Computed values

- AlN [P6_3/mmc]: MACE-MPA-0 (machine-learned potential) E − E_WZ 275.4 meV per atom
- zinc-blende CdS [F-43m]: PBE E − E_WZ 1.21 meV per atom